Computed values

| crystal | symmetry | functional | absorptive part ε2 of the interband dielectric function averaged from 800 to 2500 nm |
|---|---|---|---|
| AlAuTa | P4/nmm, #129 | DFT (r2SCAN) | 26 |
| Eu2Cu6P5 | I4/mmm | DFT (r2SCAN) | 20 |
| Sn₄Co | P3₁21, #152 | DFT (r2SCAN) | 51 |
| Ho7Co4InGe12 | P4/m | DFT (r2SCAN) | 27 |
| ZrMn2Si2 | I4/mmm | DFT (r2SCAN) | 28 |
| Cu2Au3 | I4/mmm | DFT (r2SCAN) | 10 |
| Au₃La₄Sb₈ | P4̄m2, #115 | r²SCAN+rVV10 | 20 |
| RuReV₄ | P4/mmm, #123 | DFT (r2SCAN) | 38 |